DFT results

We ran HSE06 ΔSCF on r²SCAN geometries on a lanthanum atom occupying a hafnium lattice site complexed with a zirconium atom occupying a hafnium lattice site (LaHf–ZrHf) in monoclinic HfO2 (charge -1, atom: Zr with 7 O at 1.97 to 2.26 Å, part of the defect) (remark: such values missed their lab check, which had only other elements) and found that its Zr 3d core-level shift with respect to Zr_Hf in the 0 charge state is -0.37 eV.